Computed values

Compound	Space group	Case	Method	Result
W2B	I4/mcm	Y substituting for W, 1 in 16	M11-L	electronic density of states near the Fermi level (within about 0.4 eV) 0.425 states/eV per atom
Ga2SrYZn2	#164	neutral Ga(Zn) center, 24 atoms/cell	DFT (r2SCAN)	electronic density of states near the Fermi level (within about 0.4 eV) 0.349 states/eV per atom
HfNb2Sn2Zr	#107	-	HISS	electronic density of states near the Fermi level (within about 0.4 eV) 0.398 states/eV per atom
Pt3S3Se5V	#8	-	rVV10	electronic density of states near the Fermi level (within about 0.4 eV) 0.394 states/eV per atom; spin polarization near the Fermi level 45.86 %; largest local magnetic moment (spin contribution) 1.111 μB
gamma-O5Ti3	#15	Li(Ti) center (site 2 of 2), substituted fraction x = 1/12	hybrid DFT (HSE06)	electronic density of states near the Fermi level (within about 0.4 eV) 0.249 states/eV per atom
BPt3	#17	Ga(B) center, substituted fraction x = 1/8	vdW-DF2	electronic density of states near the Fermi level (within about 0.4 eV) 0.490 states/eV per atom
CoFe5MnNi	#71	neutral Ni(Co) center, 32 atoms/cell	DFT (PBEsol)	electronic density of states near the Fermi level (within about 0.4 eV) 1.218 states/eV per atom; spin polarization near the Fermi level -7.15 %; M_tot per cell 64.1 μB; largest local magnetic moment (spin contribution) 2.474 μB
ZrTaO4	P21/c	-	DFT (r2SCAN)	electronic density of states near the Fermi level (within about 0.4 eV) 0.473 states/eV per atom
Li2NiIn	F-43m	Au substituting for Li (next to 4 Li and 4 Ni), 1 in 16	DFT (PBEsol)	electronic density of states near the Fermi level (within about 0.4 eV) 0.448 states/eV per atom
BaBi3	#12	-	DFT (PBEsol)	electronic density of states near the Fermi level (within about 0.4 eV) 0.355 states/eV per atom
AsLuPt	#194	Si(As) center, x_Si = 25%	optB88-vdW	electronic density of states near the Fermi level (within about 0.4 eV) 0.382 states/eV per atom
Al3B2InLa2Ru4	#107	-	DFT (r2SCAN)	electronic density of states near the Fermi level (within about 0.4 eV) 0.373 states/eV per atom; enthalpy of mixing ΔH_mix from the P4/mmm end members LaRu2Al2B and LaRu2In2B -2.813 meV atom⁻¹